Calculations on hübnerite (MnO4W) (temperature: 1600) with PET-OMat yield a spread in axial thermal expansivity (largest minus smallest) from 300 to 1600 K, by molecular dynamics with a foundation-model potential of 6.8 ppm/°C.